Simulation summary

K3SF (Pm-3m, cubic)
functional: GGA-PBEsol
hole mass (harmonic mean over directions): 0.956 m_e
shear modulus (Hill average): 15.79 GPa
Young's modulus (Hill average): 39.59 GPa
elastic constant C11: 62.89 GPa
elastic constant C12: 8.70 GPa